A two-dimensional (2D) nanosheet of AlGa3Te4 was studied in r²SCAN, where its calculated energy gap equals 1.35 eV.

Within HSE06@PBE, InGaAlAs3 (P3m1, trigonal) is found to have a calculated energy gap of 0.90 eV.